NbCoB2 (Pnma) | r2SCAN+rVV10 | formation energy per atom -0.62 eV per atom
F6IrLiPb (I-4) | r²SCAN | theoretical density 7.03 g/cm^3 | formation energy ΔE_cp relative to the most competing phases 66 meV/atom | cohesive energy (E_coh) 4.09 eV per atom
PSr (P-62m) | HSE06 | calculated smallest valence-to-conduction band separation at the same k-point 1.84 eV
GdO6ScW (P21) | r2SCAN+U (remark: the magnetic order is undecided) | largest atomic magnetic moment 6.85 Bohr magnetons | magnetic polarization J 0.00 T | magnetic energy difference ΔE = E_other − E_FM (lowest-energy other order) 0.0 meV per magnetic atom
AlCoNbRh (F-43m) | r²SCAN | largest atomic magnetic moment 1.66 Bohr magnetons | magnetic polarization J 0.41 T | absolute value of the spin polarization at E_F 99 % | magnetic energy difference ΔE = E_other − E_FM (lowest-energy other order) 28 meV per magnetic atom
Ra2YNbO6 (Fm-3m) | r²SCAN | theoretical density 7.78 g/cm^3 | formation energy ΔE_cp relative to the most competing phases -77 meV/atom | cohesive energy (E_coh) 6.38 eV per atom
Hg3C2H2 (I213) | r2SCAN+rVV10 | theoretical density 3.40 g/cm^3 | formation energy ΔE_cp relative to the most competing phases 739 meV/atom | cohesive energy (E_coh) 2.54 eV per atom
InO3Ta (R-3) | r²SCAN | net magnetic moment μ 0.00 μB per atom
HLu2NbO6 (Pc), start: r²SCAN | GW (G₀W₀@r2SCAN) | calculated band gap 5.93 eV
Br7OsS (Cm) | r2SCAN+rVV10 | largest atomic magnetic moment 1.41 Bohr magnetons | magnetic polarization J 0.00 T | magnetic energy difference ΔE = E_other − E_FM (lowest-energy other order) -43 meV per magnetic atom
KO3Te (Fm-3m) | r2SCAN+rVV10 | formation energy per atom -1.42 eV per atom
LaB2C2 (P4/mbm) | r²SCAN | elastic shear modulus 120 GPa | Young modulus 292 GPa
La4O5Pt (P-3m1) | PBE | theoretical density 7.48 g/cm^3 | formation energy ΔE_cp relative to the most competing phases 64 meV/atom | cohesive energy (E_coh) 6.78 eV per atom
NaNpO4 (C2/m) | r²SCAN | elastic shear modulus 27 GPa | Young modulus 70 GPa
AlBrSe (Pca21) | DD-RSH-CAM with spin-orbit coupling | calculated band gap 5.55 eV
CCdN2 (R-3m) | r2SCAN+rVV10 | theoretical density 4.85 g/cm^3 | formation energy ΔE_cp relative to the most competing phases -27 meV/atom | cohesive energy (E_coh) 4.71 eV per atom
Sr2V3O8(OH) (P21/m) | r2SCAN+U | largest altermagnetic splitting between spin-up and spin-down bands 0.01 eV | mean altermagnetic spin-splitting energy ⟨ΔE⟩ 0.002 eV | E(lowest non-altermagnetic order) − E(lowest altermagnetic order) 0.0 meV per magnetic atom
H2RhZr2 (I4/mmm) | r²SCAN | formation energy per atom -0.67 eV per atom
Mg7Zr2S11 (C2/m) | r2SCAN+rVV10 | formation energy per atom -1.69 eV per atom
Al2N4Sc3 (R-3m) | r²SCAN | K_0 177 GPa
AlFeO6Zn3 (R3m) | r2SCAN+U | atomic volume 11.0 Å³ per atom
RhSbSe (Pmn21) | r2SCAN+D4 | formation energy per atom -0.63 eV per atom
Cs2TlSrBr5 (P-1) | r²SCAN | net magnetic moment μ 0.00 μB per atom
GaO8S2Tl (P321) | r²SCAN | theoretical density 4.44 g/cm^3 | formation energy ΔE_cp relative to the most competing phases 46 meV/atom | cohesive energy (E_coh) 4.32 eV per atom
Co2Li2O11P3 (P1) | r2SCAN+U | formation energy per atom -2.20 eV per atom
TbAuBi (P63mc) | r²SCAN | elastic shear modulus 10 GPa | Young modulus 29 GPa
Y3Mg3NiSi2 (P-62m) | r²SCAN | theoretical density 4.00 g/cm^3 | cohesive energy (E_coh) 4.08 eV per atom | DOS(E_F) 0.33 per eV per atom
Hf2O6RaSr (Cmmm) | r²SCAN | atomic volume 14.4 Å³ per atom
EuTaO2N (Pmma) | r²SCAN | formation energy per atom -2.66 eV per atom
Al9CeCo2 (P6/mmm) | r²SCAN | largest atomic magnetic moment 1.24 Bohr magnetons | magnetic polarization J 0.08 T | absolute value of the spin polarization at E_F 73 % | magnetic energy difference ΔE = E_other − E_FM (lowest-energy other order) 2 meV per magnetic atom
BaF2Pd (Fm-3m) | PBE | formation energy per atom -2.09 eV per atom
Ba3PH3 (Pm-3m) | r2SCAN+rVV10 | net magnetic moment μ 0.00 μB per atom